Crystal, Space group, System, Functional, Remark, Result
monoclinic O2Zr, No. 14, "nitrogen–nitrogen defect pair (N_O–N_O), charge +2, spin 1, on the O site with 3 Zr at a mean 2.09 Å and the O site with 3 Zr at a mean 2.09 Å, about C1 symmetry, nucleus: O with 3 Zr at 2.07 to 2.12 Å, 2.67 Å from the atom with the most spin", PBEsol on HSE06 geometries, the ground state is unsure, ¹⁷O hyperfine coupling (Axx + Ayy + Azz)/3 -3.72 MHz; anisotropic ¹⁷O hyperfine coupling constant b (A∥ = a + 2b) -2.30 MHz; nuclear quadrupole coupling constant of ¹⁷O -0.73 MHz; integrated spin magnetization in the atom's Voronoi volume 0.029 electrons
alpha-Al2O3, R-3c, "interstitial Ir, charge +2, spin 1/2, about Ci symmetry, nucleus: O with 4 Al at 1.88 to 2.08 Å and 1 Ir at 2.22 Å, 2.22 Å from the atom with the most spin, mean of 2 alike", HSE06 hybrid DFT, -, ¹⁷O hyperfine coupling (Axx + Ayy + Azz)/3 -115 MHz; anisotropic ¹⁷O hyperfine coupling constant b (A∥ = a + 2b) -25.7 MHz; nuclear quadrupole coupling constant of ¹⁷O 1.92 MHz; EFG asymmetry parameter η 0.34; integrated spin magnetization in the atom's Voronoi volume 0.153 electrons; PAW-sphere s spin population of the atom 0.013 electrons